Simulation summary

Within optB86b-vdW, substitutional Pt on the Ni site (site 1 of 2) in hexagonal Ni₆TaHf (space group P6̄m2) (1 out of 18) is found to have a density of states within about 0.4 eV of the Fermi level of 0.467 states/eV per atom.

Within PBEsol, tetragonal Co₄Mn₂VTa (space group P4/mmm) is found to have a density of states within about 0.4 eV of the Fermi level of 0.833 states/eV per atom, a spin polarisation near the Fermi level of 23.06 %, a largest spin moment on one atom of 3.135 μB and an energy of mixing from TaMnCo2 and VMnCo2 in the Fm-3m structure of 5.127 meV/atom.

Within r²SCAN+rVV10, monoclinic Mo₂WTaSe₈ (space group Cm) is found to have a density of states within about 0.4 eV of the Fermi level of 0.298 states/eV per atom.

A neutral Sr vacancy defect (site 3 of 3) in monoclinic Zn₂Sr₃Ba (space group C2/m) (supercell size: 36 atoms) was studied in HSE06, where its density of states within about 0.4 eV of the Fermi level equals 0.942 states/eV per atom.

Within HSE06, substitutional Li on the Pd site in tetragonal PdRhY₂ (space group P4/mmm) (1 out of 8) is found to have a density of states within about 0.4 eV of the Fermi level of 0.479 states/eV per atom.

Within HSE06, substitutional Cd on the Al site in rhombohedral AlPtMo₃Ti₃ (space group R3) (1 out of 4) is found to have a density of states within about 0.4 eV of the Fermi level of 0.607 states/eV per atom.

A neutral Pd antisite on the Hf site in cubic PdFe₄Hf (space group F4̄3m) (supercell size: 24 atoms) was studied in HSE06, where its density of states within about 0.4 eV of the Fermi level equals 0.482 states/eV per atom, its spin polarisation near the Fermi level equals -45.07 %, its net spin moment of the cell equals 43.43 μB and its largest spin moment on one atom equals 3.016 μB.

A neutral B vacancy in In2BPAs2 (space group Imm2) (30-atom cell) was studied in r2SCAN, where its density of states within about 0.4 eV of the Fermi level equals 0.306 states/eV per atom.